First-principles data

SiGeP₂O in P2₁ was studied in rSCAN (remark: doubtful: it includes the strain energy of another functional's geometry), where its heat of formation equals -0.65 eV atom⁻¹.
4H-germanium ((0001) biaxial strain, ε = -2%) was studied in PBEsol, where its strain along the (0001) plane normal equals 0.649 %.
Ga₅P₂As₃ in Imm2 (+1% [010] uniaxial strain) was studied in PET-OMAD-S (machine-learned potential), where its energy relative to the unstrained structure equals 0.715 meV per atom and its axial stress under uniaxial loading (tensile positive) equals 1.056 GPa.
cubic hafnium monoboride was studied in r2SCAN, where its C44 equals 60.39 GPa, its νH equals 0.278, its longitudinal wave velocity of the polycrystalline aggregate equals 5.207 km s⁻¹, its polycrystalline shear wave velocity equals 2.887 km s⁻¹ and its Debye characteristic temperature from elastic data equals 397.0 K.
CdMnPI in Cm ((001) biaxial strain, ε = -1%) was studied in optB86b-vdW, where its N(E) within ~0.4 eV of EF equals 0.404 states/eV per atom and its largest single-site spin moment (m_max) equals 3.246 Bohr magnetons.
Within r2SCAN, GaSc₃O₆ in R3̄ is found to have a static k value of 16.4.
Within LDA, cubic SnTiO₃ in Pm3̄m is found to have a computed Eg (direct) of 0.938 eV.
Within AM05, InGaAsP in Pm (remark: doubtful: it includes the strain energy of another functional's geometry) is found to have an energy relative to the Pmc21 ordering of 12.89 meV per atom.
Within PBE, Sc₃GaN₄ in Pm is found to have a volume per atom of 13.1 Å3/atom.
Y₂OTe₂ in P6̄m2 was studied in GW (G₀W₀@PBE), where its computed Eg (direct) equals 1.583 eV.
Fe₄Co₃ in R3̄m (P = 2.5 GPa) was studied in PW91, where its total magnetic moment per atom equals 2.09 μ_B/atom.
Experimentally, ScAlO3 (orthorhombic perovskite, Pnma) has a bulk modulus of 218 GPa (298 K). ScAlO3 in R3m was studied in SevenNet-0 (machine-learned potential), where its bulk modulus B equals 189 GPa.